crystal & symmetry & case & functional & remark & result & lab value \\
\hline
trigonal Ga2Al4N3Sb3 & P3m1 & - & r²SCAN & - & density of states within about 0.4 eV of the Fermi level 0.266 states/eV per atom & - \\
orthorhombic Nb3WO8 & Cmmm & - & LAK & - & density of states within about 0.4 eV of the Fermi level 0.398 states/eV per atom & - \\
orthorhombic WMoP2I2 & Pmc21 & at a pressure of 1 GPa & optB88-vdW & - & density of states within about 0.4 eV of the Fermi level 0.595 states/eV per atom & - \\
Cu6Sn5 & C2/c & -1% biaxial strain in the (001) plane & LDA & - & density of states within about 0.4 eV of the Fermi level 0.325 states/eV per atom & - \\
NbW2MoS8 & P3m1 & +1.6% biaxial strain in the (0001) plane & PBE+D3(BJ) & doubtful & density of states within about 0.4 eV of the Fermi level 0.189 states/eV per atom & - \\
monoclinic ZrTi6N7 & C2/m & (001) in-plane biaxial strain of +1.6%, no out-of-plane cell relaxation & PBEsol & - & density of states within about 0.4 eV of the Fermi level 0.417 states/eV per atom; energy relative to the unstrained cell 10.16 meV/atom; mean in-plane stress, positive in tension 10.22 GPa & - \\
tetragonal Ta3Nb4Ru7 & P4mm & (001) in-plane biaxial strain of +2.25%, no out-of-plane cell relaxation & PBE & - & density of states within about 0.4 eV of the Fermi level 0.951 states/eV per atom; mean in-plane stress, positive in tension 10.10 GPa & - \\
monoclinic Sn3Ge8C & Pm & - & PBE+D3(BJ) & - & density of states within about 0.4 eV of the Fermi level 0.141 states/eV per atom & - \\
ScB2As3 & P-6m2 & on the lattice of AlB2As3 & PBE+D3(BJ) & - & density of states within about 0.4 eV of the Fermi level 0.444 states/eV per atom & - \\
monoclinic ZrMo5N6 & C2/m & keeping the ZrTi5N6 lattice & AM05 & - & density of states within about 0.4 eV of the Fermi level 0.516 states/eV per atom & - \\
HfZrTi2Si8 & Amm2 & - & PBEsol & - & density of states within about 0.4 eV of the Fermi level 0.270 states/eV per atom; shear modulus (Hill average) 108.4 GPa; Young's modulus (Hill average) 258.2 GPa; Poisson's ratio (Hill average) 0.191; longitudinal speed of sound in a polycrystal 7.221 km/s; transverse speed of sound in a polycrystal 4.464 km/s & - \\
Cr2As & P4/nmm & -2% biaxial strain in the (001) plane & PBE & - & density of states within about 0.4 eV of the Fermi level 0.835 states/eV per atom; largest spin moment on one atom 1.148 μB & unstrained Cr2As (Cu2Sb type, P4/nmm): ordered moment 1.34 μB (for Cr, M(II) site) \\